[r2SCAN+rVV10] defect chalcopyrite mercury thiogallate(1 0 3): E_surf = 0.69 J/m2
[RPBE] orthorhombic La₃Mn₄Sn₄(1 0 1) [No. 71], slab: large: nitrogen adsorption energy calculated with the RPBE functional = -1.81 eV, oxygen adsorption energy calculated with the RPBE functional = -2.12 eV, difference in energy of adsorption (N minus O) at the GGA-RPBE level = 0.307 eV